DFT results

PBE+D3(BJ) run on BN, 2D form finished: ionization energy = 5.82 eV